Within DFT (r2SCAN), an O atom (bonded to 2 In, 1 Ga and 1 Zn; 3.23 Å from the defect) at interstitial H (charge -1; as a hydroxyl; nearest metals Ga at 2.4 Å, Zn at 2.6 Å, Ga at 2.6 Å, In at 2.7 Å and In at 2.9 Å) in a-InGaZnO$_4$ obtained at a quenching rate of 3 K ps⁻¹ (remark: not checked against measurements; a learned potential made the glass; metals trap two of the electrons, and in HSE06 such forms are almost never as stable as charge +1; includes a lasting rearrangement of the glass; without the cell's charged background, about 0.2 eV higher per unit of positive charge; with the core hole its sign may differ) is found to have an initial-state contribution to the O 1s binding energy shift from the average over O atoms in the defect-free film of 0.00 eV and an initial-state ΔBE(O 1s) vs. the same atom without the defect of -0.05 eV.